Crystal; Symmetry; Method; Remark; Energy of mixing from CdTe and ZnTe in the F-43m structure [meV/atom]
tetragonal ZnCdTe2; P-4m2; PBE; -; 10.70
cubic ZnCd3Te4; P-43m; HSE06+D3(BJ); doubtful: it includes the strain energy of another functional's geometry; 5.756